As3 C1 V4 (space group P6_3/mmc, #194)
functional: GGA-PBEsol
bulk modulus: 190 GPa